Crystal & Symmetry & System & Functional & Calculated VBM–CBM gap [eV] \\
\hline
cesium potassium selenide CsKSe & P4/nmm, no. 129 & using the CsKS cell parameters & DFT (r2SCAN) & 2.91 \\
HfGeO4 & I41/amd & - & DFT (r2SCAN) & 5.06 \\